Computed values

- a-InZnO (In:Zn = 1:5), Zn atom (bonded to 4 O; 3.64 Å from the defect) at an O vacancy (charge +2; the missing O was bonded to 3 In and 1 Zn; nearest metals In at 2.3 Å, In at 2.4 Å, In at 2.7 Å, Zn at 2.8 Å and Zn at 3.2 Å): DFT (r2SCAN) (remark: such values missed their lab check; a learned potential made the glass; the sign means little, as η is near 1) C_Q(⁶⁷Zn) -11.7 MHz, EFG asymmetry parameter η 1
- a-GaZnO (Ga:Zn = 1:5), Zn atom (bonded to 4 O; 3.75 Å from the defect) at interstitial H (charge +1; as a hydroxyl; nearest metals Zn at 2.4 Å, Zn at 2.5 Å, Zn at 2.5 Å, Zn at 2.6 Å and Zn at 2.6 Å): LAK on r2SCAN geometries (remark: such values missed their lab check; a learned potential made the glass) C_Q(⁶⁷Zn) 20.2 MHz